- (110)-cut slab of B1-GaN (Fm-3m) with 9 cationic layers and vacuum on both sides, bare: r2SCAN+rVV10 (remark: not checked against measurements; it may have no barrier to the lower form; only metastable) diagonal component of the surface stress tensor along the 2.98 Å cell edge (tension positive) -5.27 N/m, surface stress component perpendicular to the 2.98 Å axis (positive in tension) 7.54 N/m, absolute shear surface stress along the 2.98 Å lattice vector 0.02 N/m